How well do first-principles methods describe tau-Co20Al3B6?

### Net moment
| source | value | notes |
|---|---|---|
| DFT (PBEsol) | 0.596 μB/atom | calculated |
| DFT (PBE) | 0.619 μB/atom | calculated |
| DFT (r2SCAN) | 0.796 μB/atom | calculated |
| lab | 0.462 μB | saturation moment per atom, tau (Cr23C6 type), per Co atom, extrapolated to 0 K and infinite field |
| lab | 0.41 μB | saturation moment per atom, Cr23C6 type |